Calculated properties

* monoclinic Nb$_6$C$_5$: optB88-vdW density of states within about 0.4 eV of the Fermi level 0.345 states/eV per atom
* tetragonal ordered Mg$_{0.5}$Zn$_{0.5}$Se (space group P$\bar{4}$m2): SevenNet-0 (machine-learned potential) lowest optical phonon at the zone centre (negative if imaginary) 77.11 cm⁻¹
* hexagonal ordered W$_{0.75}$Mo$_{0.25}$S$_2$ (space group P$\bar{6}$m2), -1.2% biaxial strain parallel to (0001): PBE+D3(BJ) mean electron mass 0.51 m_e
* tetragonal ordered Mg$_{0.75}$Zn$_{0.25}$S (space group P4/mmm): MACE-MPA-0 (machine-learned potential) energy of formation -1.19 eV/atom
* hexagonal close-packed zirconium: DFT-PBEsol (remark: without LO-TO splitting) top optical phonon 161 cm-1
* YLuO3 (space group P3m1), +3.6% biaxial strain in the (0001) plane: hybrid DFT (HSE06) calculated band gap 5.65 eV
* RuAg2Co3 (space group P3m1): MACE-MPA-0 (machine-learned potential) shear modulus (Hill average) 58.44 GPa, Young's modulus (Hill average) 155.7 GPa, elastic constant C11 278.7 GPa, elastic constant C12 132.6 GPa, elastic constant C13 85.11 GPa, elastic constant C33 242.6 GPa
* rhombohedral TaSi$_6$C$_7$ (space group R3m): PET-OMat-S (machine-learned potential) elastic constant C44 84.06 GPa